{"compound": "Mn₂In₂O₇(211) slab", "space_group": "#227", "method": "the study of adsorption in HSE06+D4 (starting from r2SCAN's structures)", "adsorption energy of H2O by HSE06+D4 [eV]": -1.41}
{"compound": "BiScS₃(112̄0) slab", "space_group": "#161", "system": "slab: large", "method": "the study of adsorption in HSE06+D4 (starting from r2SCAN+rVV10's structures)", "adsorption energy of H2O by HSE06+D4 [eV]": -1.38}